1. ScIn₃S₆ [No. 148]: PBEsol cell volume per atom 21.6 Å³ per atom
2. ordered In₀.₆Al₀.₄As₀.₂Sb₀.₈ [No. 5]: r²SCAN+D3(BJ) calculated minimum direct band gap 0.740 eV
3. FePt4Pd [P4/mmm], spins up-up-down: r²SCAN-L density of states within about 0.4 eV of the Fermi energy 1.205 states/eV per atom, spin polarization P close to the Fermi level -2.26 %, highest spin moment of any atom 3.062 μ_B, energy relative to the FM-initialized state 113.3 meV per Fe atom
4. ZrS₃ [No. 11], [001] axis strained uniaxially by -0.75%: r²SCAN+D3(BJ) conduction-band effective mass 0.82 m_0
5. Li₂MnGeSe₄ [No. 121], ↑↑ spin arrangement: HSE06 calculated electronic band gap 2.04 eV
6. SrAl₂SnO₆ [No. 164]: LDA (remark: doubtful: it includes the strain energy of another functional's geometry) formation enthalpy -2.71 eV/atom
7. Bi₃SbV₄O₁₆ [No. 3], under biaxial strain of -0.8% in the (100) plane: r2SCAN conduction-band effective mass 1.53 m_0
8. Cs₂RbTaS₂Se₂ [No. 3]: PET-OMat-S (machine-learned potential) formation enthalpy -1.22 eV/atom
9. VS₃ [No. 2]: rVV10 magnetic moment per atom 0.00 Bohr magnetons per atom
10. NaCu₂VS₄ [No. 111], uniaxially strained by +2.4% along [110], zero transverse strain: r2SCAN (remark: doubtful) m_h* (harmonic average over directions) 0.851 m_0
11. HfV₂SiC₄ [No. 156], at a pressure of 16 GPa: LDA density of states within about 0.2 eV of the Fermi energy 0.624 states/eV per atom
12. Au₃PdSn₃ [No. 148]: PET-OMat-S (machine-learned potential) cell volume per atom 23.4 Å³ per atom
13. ordered NaAgGe₀.₅Sn₀.₅ [No. 187]: PBEsol formation enthalpy -0.05 eV/atom
14. Hf₂MnSe₃S₃ [No. 8]: rVV10 lowest ω_opt(Γ) (< 0 if imaginary) 45.43 cm⁻¹
15. ordered Hf₀.₇₅Ti₀.₂₅Se₁.₂₅Te₀.₇₅ [No. 156], [11̄00] axis strained uniaxially by +1.6%: rev-vdW-DF2 density of states within about 0.4 eV of the Fermi energy 0.320 states/eV per atom, energy relative to the unstrained structure 1.896 meV per atom, σ (uniaxial, tension positive) 1.509 GPa
16. Mn₅Fe₂Co₇ [No. 123]: PBEsol lowest ω_opt(Γ) (< 0 if imaginary) 68.37 cm⁻¹